Task: estimate the B3LYP-D4/C-PCM with no outer waters result for Ga(NH<sub>2</sub>OH)<sub>2</sub>(H<sub>2</sub>O)<sub>4</sub>³⁺ (aq) (octahedral, singlet, ligand bound by 2 O on N, protonated at amine N ×2; ligand, in any protonation state: hydroxylamine).
Answer: shortest bond length from Ga to the ligand's O on N 1.927 Å, longest bond length from Ga to the ligand's O on N 1.932 Å, shortest Ga–OH2 bond length 2.021 Å and greatest gallium–oxygen bond length to an aqua ligand 2.051 Å